{"formula": "bare Ru(0001)", "case": "reaction GeH4 → GeH3* + H* (dissociative adsorption), 1.01 nm² cell", "xc": "RPBE//r2SCAN+rVV10", "remark": "not checked against measurements; other bonds change too", "reaction energy relative to the separated reactants [eV]": -2.79}
{"formula": "SiO2 on Si(110)", "case": "O atom (bonded to 1 H at 1.00 Å and 2 Si at 1.74 Å; bonded to the added H; 2.6 Å into the amorphous SiO2 from the interface) at interstitial H (charge +1; 3.0 Å into the amorphous SiO2 from the interface) in a stack", "xc": "PBEsol ΔSCF on HSE06 geometries", "remark": "atoms' shifts narrowly missed their lab check; one small model of the interface", "core-level shift (CLS) of O 1s from its mean binding energy inside the pristine (defect-free) amorphous SiO₂ [eV]": 2.93, "initial-state component of the O 1s binding-energy shift, referenced to the average peak position inside the pristine a-SiO₂ [eV]": 3.05, "O 1s binding energy shift arising from final-state effects, relative to the average line inside the amorphous SiO₂ in the absence of the defect [eV]": -0.12}
{"formula": "surface reaction CH₃CH₂CH₂CH₃_ads → CH₃CH₂CH₂CH₂_ads + H_ads on NiSi(111), Ni/Si termination", "xc": "harmonic transition-state theory on r2SCAN+rVV10//rev-vdW-DF2", "remark": "the same calculation in rev-vdW-DF2 missed its lab check on barriers", "log10 of the forward rate coefficient in s⁻¹ at 200 °C": 0.4, "log10 of the forward rate coefficient in s⁻¹ at 300 °C": 2.4, "log10 of the forward rate coefficient in s⁻¹ at 400 °C": 3.7, "log10 of the reverse reaction rate per site in s⁻¹ at unit coverages and 300 °C": -6.5, "log10 of the reactive sticking coefficient at 300 °C": -9.5}
{"formula": "electron-induced ion-pair dissociation of gaseous CF₃CH₂I into CH₂I⁺ and CF₃⁻", "case": "parent molecule: 1,1,1-trifluoro-2-iodoethane", "xc": "r2SCAN-D4//ωB97X-D3(BJ)", "remark": "not checked against measurements", "thermochemical threshold at 0 K [eV]": 10.76}
{"formula": "ZrCl₄ adsorbed on α-cristobalite SiO₂(101) with 2.4 × 10¹⁴ OSiMe3 and 2.4 × 10¹⁴ OH per cm²", "case": "molecular adsorption, coverage 0.61 nm⁻²", "xc": "HSE06-D3//r2SCAN+rVV10", "remark": "not checked against measurements; distant slab atoms move, so it may depend on the cell's size; one of several forms of this termination", "E_slab+ads − E_slab − E_ads,free [eV]": -1.11}
{"formula": "Al on W's site in a stack of monoclinic HfO2(010) between W(110) electrodes with 5.6 more O per nm²", "case": "in the interfacial atomic layer of the electrode at interface 1, 1 O and 10 W nearest neighbours, areal density 9.4×10¹³ cm⁻²", "xc": "LAK", "remark": "one site in one model; only its sign was checked against measurements", "shift in electron barrier height (positive if the EWF increases) [eV]": -0.01}
{"formula": "one N atom replacing one O atom in amorphous In-Ga-Zn oxide (In:Ga:Zn atomic ratio 2:2:1)", "case": "on a fourfold-coordinated O site with In neighbors at 2.10, 2.11, 2.16 and 2.65 Å in the defect-free host", "xc": "HSE06 (relaxed in HSE06)", "remark": "a learned potential made the glass; not checked against measurements, and a related check on crystals missed; one site in one model", "effective correlation energy U [eV]": -0.34}
{"formula": "wurtzite AlN", "sg": "P63mc", "case": "O on N's site next to a vacancy of N, charge -1, spin 1/2, about Cs symmetry, nucleus: O with 3 Al at 1.81 to 1.89 Å, part of the defect, 2.54 Å from the atom with the most spin", "xc": "HSE06", "¹⁷O HFC principal value A_ii (lowest in magnitude) [MHz]": -0.71, "oxygen-17 hyperfine interaction tensor eigenvalue with the middle absolute value [MHz]": -1.76, "¹⁷O HFC principal value A_ii (greatest in magnitude) [MHz]": -2.90, "core-polarization contribution to the ¹⁷O isotropic hyperfine coupling constant [MHz]": 0.60}
{"formula": "cubic AsB", "sg": "F-43m, cubic", "case": "arsenic-on-boron antisite defect, lowest-energy configuration for each charge state", "xc": "r2SCAN", "remark": "not checked against measurements", "(+/0) donor level above the valence band [eV]": 0.91, "pressure coefficient of the (+1/0) transition level relative to the valence band maximum [meV/GPa]": 1, "pressure dependence of the (+1/0) level depth below E_C, d(E_C − E_T)/dP [meV/GPa]": -8}
{"formula": "surface decomposition of HN(CH₃)₂* to N(CH₃)₂* + H* on the Si termination of tetragonal-phase WSi₂(112)", "xc": "harmonic transition-state theory on r2SCAN+rVV10//rev-vdW-DF2", "remark": "the same calculation in rev-vdW-DF2 missed its lab check on barriers", "log10 of the forward rate coefficient in s⁻¹ at 200 °C": 3.5, "log10 of the forward rate coefficient in s⁻¹ at 300 °C": 5.2, "log10 of the forward rate coefficient in s⁻¹ at 400 °C": 6.3, "log10 of the reverse reaction rate per site in s⁻¹ at unit coverages and 300 °C": -0.8, "log10 of the reactive sticking coefficient at 300 °C": 0.0}
{"formula": "Cl-covered Si(001)-2×1", "case": "reaction H2(g) + Cl* → H* + HCl(g) (exchange with a surface group; the two bonds swap partners) at a surface Ge atom next to Ge, 2.36 nm² cell", "xc": "ωB97M-V//r2SCAN+rVV10 with a CCSD(T) cluster correction", "remark": "not checked against measurements", "ΔE_ads before reaction (negative if bound) [eV]": -0.04, "reaction energy from separated reactants to separated products [eV]": 0.43, "energy of the adsorbed products relative to the separated reactants, before desorption [eV]": 0.24, "energy cost of desorbing the gaseous product from the surface [eV]": 0.19}
{"formula": "InGaZnO₄ (amorphous)", "case": "Zn atom (bonded to 4 O; 3.76 Å from the defect) at an O vacancy holding two H (charge 0; as two H on metals; the missing O was bonded to 1 In, 1 Ga and 1 Zn; nearest metals Ga at 1.8 Å, Zn at 2.2 Å, In at 2.3 Å, Zn at 2.8 Å and Ga at 3.6 Å)", "xc": "r2SCAN", "remark": "not checked against measurements; a learned potential made the glass; includes a lasting rearrangement of the glass; with the core hole its sign may differ", "initial-state Zn 1s core-level binding energy shift relative to the Zn average in the defect-free film [eV]": 0.23, "Zn 1s BE shift (initial state only, same atom, defective minus pristine) [eV]": 0.21}
{"formula": "gas-phase dissociation MoCl3(PMe3)2⁻ → MoCl2(PMe3)2 + Cl⁻", "xc": "ωB97M-V//ωB97X-D3(BJ)", "remark": "not checked against measurements; a ground state's spin is unsure", "dissociation energy (T = 0 K) [eV]": 1.77}
{"formula": "In-substituted wurtzite Al₀.₆₇Sc₀.₃₃N (12.5% cation-site substitution)", "case": "relaxed lattice parameters and positions (zero stress), one Al₂₆Sc₁₆In₆N₄₈ SQS, no configurational averaging", "xc": "r2SCAN+rVV10", "ECN of Al": 4.0, "average length of bonds to Al [Å]": 1.911, "ECN of Sc": 4.0, "average length of bonds to Sc [Å]": 2.084, "ECN of In": 4.0, "average length of bonds to In [Å]": 2.139}
{"formula": "3C-CSi", "sg": "F-43m, cubic", "case": "cobalt on the silicon site, lowest-energy configuration for each charge state", "xc": "r2SCAN", "remark": "the spin is unsure; not checked against measurements", "(0/-) acceptor level above the valence band [eV]": 1.42, "pressure coefficient of the (0/-1) transition level relative to the valence band maximum [meV/GPa]": 16, "pressure dependence of the (0/-1) level depth below E_C, d(E_C − E_T)/dP [meV/GPa]": -19}
{"formula": "NH2 adsorbed on a free monolayer of MoS2, with one top S in 16 missing", "case": "coverage 0.72 per nm², intact", "xc": "HSE06-D3//r2SCAN+rVV10", "remark": "not checked against measurements", "E_slab+ads − E_slab − E_ads,free [eV]": -3.49}
{"formula": "alpha-Al₂O₃", "case": "nitrogen on the oxygen site paired with nitrogen on the oxygen site, charge +1, spin 1/2, about C1 symmetry, nucleus: N with 1 N at 1.42 Å and 3 Al at 1.86 to 2.01 Å, part of the defect, 1.42 Å from the atom with the most spin", "xc": "r2SCAN on HSE06 geometries", "remark": "in a test radical the isotropic part was over 25% off the all-electron value", "a_iso(¹⁴N) [MHz]": 11.2, "dipolar hyperfine coupling T of ¹⁴N (A∥ = A_iso + 2T) [MHz]": 14.0}
{"formula": "reaction cyclo[CH(SiCl₂)CHCHCHCH]* → cyclo[CH(SiCl)CHCHCHCH]* + Cl* on Si-terminated Mo₃Si(110)", "xc": "RPBE//rev-vdW-DF2", "remark": "not checked against measurements", "ΔE of reaction with adsorbates at infinite separation [eV]": 0.33}
{"formula": "NiCl on Si-terminated NiSi₂(111)", "xc": "optB88-vdW//rev-vdW-DF2", "remark": "the same calculation in rev-vdW-DF2 missed its lab check", "energy of formation from Ni(s), HCl(g) and H₂(g) [eV]": -1.36}
{"formula": "wet-etch step in which H₃PO₄ and H₃O⁺ in water jointly break the Si-O bond of the SiO₂ cluster model Si(OH)₃-OSiH₃", "case": "with 3 extra water molecules treated explicitly, 1 mol L⁻¹ preassembled etchant, via an associative pathway", "xc": "ωB97M-V/SMD//B3LYP-D4", "remark": "this method missed its lab check", "G_rel of the product complex (25 °C, reference: infinitely separated reactants) [kJ/mol]": 30.8}
{"formula": "aqueous [Au(C2H3O2)(H2O)3]²⁺", "case": "square planar, singlet, ligand bound by 1 carboxyl O; ligand, in any protonation state: acetate", "xc": "ωB97M-V/SMD//B3LYP-D4 with 12 explicit outer waters", "intrinsic atomic orbital charge summed over the explicit outer waters [e]": 0.71}
{"formula": "amorphous oxide with a metal composition of In:Ga:Zn = 2:1:1", "case": "O atom (bonded to 3 In and 1 Zn; 3.95 Å from the defect) at interstitial H (charge -1; as H on metal; nearest metals Zn at 1.7 Å, Zn at 1.7 Å, In at 2.5 Å, Ga at 3.0 Å and Zn at 3.2 Å)", "xc": "HSE06 on r2SCAN geometries", "remark": "such values missed their lab check; a learned potential made the glass; usually not the lowest form at this charge", "C_Q(¹⁷O) [MHz]": -1.71}
{"formula": "two-atom system of uncharged Se and Hf in free space", "case": "lowest state found, head-on (180° c.m. scattering), c.m. energies", "xc": "scalar-relativistic r2SCAN", "remark": "not checked against measurements; lacks spin-orbit coupling, which matters here", "r_min at 1 eV [Å]": 1.777, "r_min at 3 eV [Å]": 1.726, "r_min at 10 eV [Å]": 1.603, "r_min at 30 eV [Å]": 1.414, "r_min at 100 eV [Å]": 1.143, "r_min at 300 eV [Å]": 0.903}
{"formula": "rock salt ZnO with uncompensated vacancies on 4.17% of the O sites", "case": "no applied stress or strain, modeled with a Zn₄₈O₄₆ cell", "xc": "PBEsol", "remark": "not checked against measurements", "a-axis lattice constant [Å]": 4.259}
{"formula": "magnesium oxide MgO", "sg": "Fm-3m, cubic", "case": "germanium on the magnesium site", "xc": "r2SCAN", "shortest Ge–O bond length, q = +2 [Å]": 1.94, "Δr(Ge) from the lattice site, q = +2 [Å]": 0.00}
{"formula": "interstitial Cl in amorphous Ga-Zn-O with an Ga/Zn atomic ratio of 5/1", "case": "where the charge -1 state is a chloride ion with Cl bound to one Ga at 2.42 Å and one Zn at 2.52 Å, Fermi energy at the conduction band edge, relative to half a Cl₂ molecule", "xc": "DD-PBE0", "remark": "a learned potential made the glass; not checked against measurements; one site in one model", "E_f (q = -1) [eV]": -1.48}
{"formula": "baddeleyite-type HfO₂", "case": "interstitial molybdenum atom, charge -1, spin 1/2, about C1 symmetry, nucleus: Hf with 7 O at 2.12 to 2.27 Å and 1 Mo at 2.53 Å, 2.53 Å from the atom with the most spin", "xc": "DD-PBE0 on HSE06 geometries", "Voronoi spin population of the atom [electrons]": -0.014}
{"formula": "bare Mo(110)", "case": "reaction [C4H7O]* + Mo(PhEt)2 → [C4H7O]Mo(PhEt)* + PhEt (Mo(PhEt)2 = bis(ethylbenzene)molybdenum) at a full inhibitor layer of butanal (bound by butanal → C4H7O* + ½ H2; 5.9 per nm²), 1.54 nm² cell", "xc": "rev-vdW-DF2//r2SCAN+rVV10", "remark": "not checked against measurements; a higher saddle may lie on the way; from a constrained structure, not a true saddle; the true top may be higher", "apparent activation energy relative to the separated reactants [eV]": 2.97, "activation energy E_a referenced to the adsorbed state [eV]": 3.54}
{"formula": "bixbyite In2O3", "sg": "Ia-3", "case": "Ni on In's site, on the In site with 6 O neighbours at a mean 2.18 Å, net spin 1 μB at charge 0 and 2 μB at charge -1", "xc": "DD-r2SCAN", "remark": "such values missed their lab check", "vertical emission energy for radiative capture of an electron by the defect in charge state 0 [eV]": 0.74, "Franck-Condon photoionization energy for electron release from charge -1 [eV]": 2.80}
{"formula": "tungstenite (S₂W)", "sg": "P6₃/mmc, hexagonal", "case": "carbon on the sulfur site paired with an interstitial hydrogen atom, 2H polytype, at the measured lattice, charge -1, atom: S with 3 W at 2.40 Å and 1 C at 2.77 Å, 2.8 Å from the defect", "xc": "r2SCAN ΔSCF", "remark": "such values missed their lab check, which had only other elements", "S 2p core-level shift (CLS) referenced to the ideal bulk crystal [eV]": -0.57, "initial-state S 2p binding-energy shift with respect to the pristine crystal [eV]": -0.58, "final-state contribution to the S 2p core-level shift relative to the perfect crystal [eV]": 0.01}
{"formula": "Hf2Si", "sg": "I4/mcm", "case": "jump of one host Hf atom into a neighboring Hf vacancy, 3.3 Å jump with fractional vector -0.31, 0, -0.5", "xc": "RPBE + a wind-force scattering model", "remark": "the same calculation in r2SCAN missed its lab check; its sign is often wrong in transition metals", "electromigration wind-force coefficient K, Z*_wind × ρ, with j parallel to the jump vector (negative = force in the direction of electron flow) [μΩ-cm]": -85}
{"formula": "gaseous W(O)Me2⁻", "case": "doublet, anion of: dimethyloxotungsten", "xc": "PBE0-D3(BJ)//ωB97X-D3(BJ)", "quartet-state electronic energy with respect to the doublet state [eV]": 0.34}